1. CuPtNb6 in Pm-3: DFT-r2SCAN bulk modulus 197 GPa
2. Nb10Si6B in P-31m: DFT-r2SCAN bulk modulus 209 GPa